Calculated properties

We ran PBEsol on VMoWS4 (Cm) (remark: not the ground state) and found that its mixing energy relative to VMo2S4 and VW2S4 in the C2/m structure is -1.727 meV per atom, its VRH Poisson's ratio is 0.183, its polycrystalline longitudinal sound velocity is 5.356 km/s, its transverse elastic wave velocity in the polycrystal is 3.336 km/s and its Debye temperature ΘD from the average sound velocity is 440.8 K.